DFT results

Task: estimate the transition-state theory on r2SCAN+rVV10 with PBEsol's prefactor result for a single Al adatom at an A step (with a square microfacet) of Rh(111) (remark: this method missed its lab check on barriers; the slab's magnetism may be an artefact).
Answer: rate per path of hopping on the terrace (25 °C) 1.4e+09 s⁻¹, rate per path of hopping on the terrace (100 °C) 7.1e+09 s⁻¹, rate per path of hopping on the terrace (250 °C) 4.4e+10 s⁻¹ and rate per path of hopping on the terrace (400 °C) 1.2e+11 s⁻¹

Q: What does transition-state theory on RPBE with PBEsol's prefactor give for an isolated Au adatom at the B-type step (triangular microfacet) on Ru(0001) (remark: the same calculation in r2SCAN+rVV10 missed its lab check on barriers; only a scale, as the barrier is under 3 kT)?
A: The rate per path of hopping on the terrace (250 °C) is 1.3e+11 s⁻¹ and the rate per path of hopping on the terrace (400 °C) is 2e+11 s⁻¹.

Task: estimate the transition-state theory on RPBE with PBEsol's prefactor result for a Mn monomer at a close-packed step on Ta(110) (remark: the same calculation in r2SCAN+rVV10 missed its lab check on barriers; functionals disagree on its spin).
Answer: rate per path of hopping on the terrace (25 °C) 1.3e+07 s⁻¹, rate per path of hopping on the terrace (100 °C) 1.5e+08 s⁻¹, rate per path of hopping on the terrace (250 °C) 2.4e+09 s⁻¹ and rate per path of hopping on the terrace (400 °C) 1.1e+10 s⁻¹

Q: What does transition-state theory on r2SCAN+rVV10 give for the isolated Mn adatom on Al(111) at an A step (square microfacet) (remark: this method missed its lab check on barriers; the adatom is metastable, as it's lower once it enters or rearranges the surface; only a scale, as the barrier is under 3 kT)?
A: The rate per path of hopping on the terrace (25 °C) is 8.2e+11 s⁻¹, the rate per path of hopping on the terrace (100 °C) is 9.9e+11 s⁻¹, the rate per path of hopping on the terrace (250 °C) is 1.2e+12 s⁻¹ and the rate per path of hopping on the terrace (400 °C) is 1.4e+12 s⁻¹.